Computed values

Calculations on tetragonal ordered NpAs0.5P0.5 (space group P4/mmm, tetragonal) with MACE-MPA-0 (machine-learned potential) yield a θD from the mean sound velocity of 159.5 K. Calculations on Rb2TlFeO4 (space group I-4) with r2SCAN (remark: not the ground state) yield a θD from the mean sound velocity of 184.7 K.